Computed values

1. potassium lithium bismuth antimonide (K₄Li₂BiSb) (Pmma), (010) surface plane: HSE06, with the vacuum from r²SCAN+rVV10 HSE06 ionization potential of the most stable surface 2.75 eV, E_vac − E_C (HSE06) 1.41 eV